Computed values

r2SCAN+SOC run on (101)-oriented tetragonal BaRuP surface (P4/nmm), t_film = 11.2 Å (remark: doubtful: it includes the strain energy of another functional's geometry) finished: surface formation energy = 0.93 J m-2
hybrid DFT (HSE06) run on (100)-oriented marcasite-type platinum dibismuthide surface, t_film = 11.2 Å (remark: doubtful: it includes the strain energy of another functional's geometry) finished: surface formation energy = 0.98 J m-2
DFT (r2SCAN) run on (001)-oriented orthorhombic ScRhAs surface (Pnma), t_film = 11.2 Å finished: surface formation energy = 1.74 J m-2
r2SCAN+SOC run on Ti4AuC2As (P-6m2), (11-20) surface, 6.2 Å film (remark: doubtful: it includes the strain energy of another functional's geometry) finished: surface formation energy = 2.06 J m-2
DFT-PBEsol run on (101)-oriented tetragonal BaMgAu surface (P4/nmm), t_film = 15.9 Å finished: surface formation energy = 0.70 J m-2
DFT-PBEsol run on (100)-oriented tetragonal SrAg5In surface (I-4m2), t_film = 7.2 Å finished: surface formation energy = 0.93 J m-2
DFT-PBEsol run on orthorhombic zinc telluride (ZnTe) (Pmmn), (010) surface, t_film = 13.2 Å finished: surface formation energy = 0.18 J m-2; vs expt.: ZnTe (F-43m): surface energy 0.56 J/m² ((110) face, fracture energy, fracture experiments)
DFT (LDA) run on (100)-oriented orthorhombic ZrWSi surface (Pnma), t_film = 10.4 Å (remark: doubtful: it includes the strain energy of another functional's geometry) finished: surface formation energy = 3.35 J m-2
r2SCAN-L run on (110)-oriented tetragonal Ta4Al5 surface (I4/mmm), t_film = 12.5 Å (remark: doubtful: it includes the strain energy of another functional's geometry) finished: surface formation energy = 2.40 J m-2
r2SCAN+D4 run on (010)-oriented orthorhombic AgIn2SbTe2 surface (Cmc21), t_film = 11.8 Å (remark: doubtful: it includes the strain energy of another functional's geometry) finished: surface formation energy = 0.30 J m-2
PET-OMAD-S+D3(BJ) (machine-learned potential) run on orthorhombic scandium(III) telluride (Sc2Te3) (Immm), (010) surface, t_film = 11.5 Å finished: surface formation energy = 0.68 J m-2
DFT (r2SCAN) run on (100)-oriented tetragonal ordered In0.2Ga0.8Sb surface (I-4), t_film = 14.7 Å finished: surface formation energy = 0.74 J m-2
r2SCAN+D3(BJ)-ATM run on VCu2 (I4/mmm), (100) surface, 8.8 Å film finished: surface formation energy = 2.44 J m-2
MACE-MPA-0 (machine-learned potential) run on LaPtGa3 (I4mm), (100) surface, 10.8 Å film finished: surface formation energy = 1.04 J m-2
DFT (r2SCAN) run on (001)-oriented pyrite-type SiN2 surface, t_film = 4.4 Å finished: surface formation energy = 2.35 J m-2
DFT-PBEsol run on (110)-oriented cubic PdCuAl2 surface (Fm-3m), t_film = 10.6 Å finished: surface formation energy = 1.29 J m-2
r2SCAN+SOC run on (100)-oriented tetragonal Au3Ag surface (I4/mmm), t_film = 8.1 Å (remark: doubtful: it includes the strain energy of another functional's geometry) finished: surface formation energy = 1.11 J m-2
DFT (r2SCAN) run on (100)-oriented tetragonal Cu8Ge surface (I4/mmm), t_film = 7.6 Å finished: surface formation energy = 1.61 J m-2
DFT (r2SCAN) run on ZnSe (Pmmn), (010) surface, 18.4 Å film finished: surface formation energy = 0.23 J m-2; vs expt.: ZnSe (F-43m): surface energy 0.6 J/m² ((110) face, fracture energy, fracture experiments)
DFT-PBEsol run on La2NiAu2 (C2/m), (001) surface, 10.5 Å film finished: surface formation energy = 0.94 J m-2
DFT (r2SCAN) run on (001)-oriented monoclinic V2Mo5 surface (C2/m), t_film = 13.6 Å finished: surface formation energy = 3.45 J m-2
PET-OMat-S (machine-learned potential) run on YbPb (P4/mmm), (101) surface, 11.0 Å film finished: surface formation energy = 0.57 J m-2
hybrid DFT (HSE06) run on NaScGe2O6 (C2/c), (001) surface, 10.7 Å film finished: surface formation energy = 1.17 J m-2
DFT (r2SCAN) run on (100)-oriented tetragonal MgMo2Si2 surface (P4/mbm), t_film = 9.9 Å finished: surface formation energy = 2.62 J m-2